{"formula": "GaS (gallium sulfide)", "case": "2D form, biaxial strain ε_∥ = +1.5%", "xc": "DFT (LDA)", "electron affinity [eV]": 4.5}
{"formula": "GaTe", "case": "sheet", "xc": "HSE06@PBE", "electron affinity [eV]": 3.5}